Task: estimate the r2SCAN result for InTiZnGa (Pmmm).
Answer: V/N 16.7 Å³ per atom

Q: What does r2SCAN give for Ca2AgAu3In2 (P-4m2)?
A: The V/N is 21.3 Å³ per atom.